Computed values

Within vdW-DF-cx, MgGa$_3$ [Pm$\bar{3}$m, cubic] is found to have a computed energy gap of 0.00 eV.